First-principles data

Q: What does HSE06 hybrid DFT give for Ca3AgHgN3 in #107?
A: The calculated electronic band gap is 0.00 eV.